DFT results

Formula, Space group, Functional, Result
ZrMo2S8, C2/m, HSE06+D3(BJ), density of states within about 0.4 eV of the Fermi level 0.097 states/eV per atom
ScCu4Sn, F-43m, optB88-vdW, density of states within about 0.4 eV of the Fermi level 0.611 states/eV per atom
Ga6N2P2SbAs, P1, r²SCAN+SOC, density of states within about 0.4 eV of the Fermi level 0.042 states/eV per atom
La2IrAg, P21/m, HISS, density of states within about 0.4 eV of the Fermi level 0.570 states/eV per atom
In5AlP4Bi2, P3m1, WC, density of states within about 0.4 eV of the Fermi level 0.168 states/eV per atom
MnFeNiGa, Imm2, r²SCAN+rVV10, density of states within about 0.4 eV of the Fermi level 0.634 states/eV per atom; spin polarisation near the Fermi level 53.85 %; largest spin moment on one atom 3.151 μB
ordered Si0.5Ge0.5C, Ama2, HISS, density of states within about 0.4 eV of the Fermi level 0.183 states/eV per atom; highest zone-centre vibration of the computed cell 1302 cm⁻¹
SnGe4Se6, C2/m, AM05, density of states within about 0.4 eV of the Fermi level 0.309 states/eV per atom